DFT results

monoclinic CaMnCl6 in C2, No. 5 was studied in LDA (remark: doubtful: it includes the strain energy of another functional's geometry), where its formation energy equals -1.65 eV per atom. Within PBEsol, a (11-20)-oriented surface of trigonal Nb2Ru in P-3m1, No. 164 (4.5 Å film) is found to have a work function of 4.37 eV. The neutral point defect V_{Pb} (site 2 of 4) in triclinic Pb7SnSe8 in P-1, No. 2 (32-atom cell, from the pure elements) was studied in optB86b-vdW (remark: doubtful: it includes the strain energy of another functional's geometry), where its formation energy equals 2.05 eV. A (110)-oriented surface of tetragonal ordered CdS0.5Se0.5 in I41/amd, No. 141 (5.9 Å film) was studied in r2SCAN+SOC, where its density of states within about 0.2 eV of the Fermi level equals 0.255 states/eV per atom.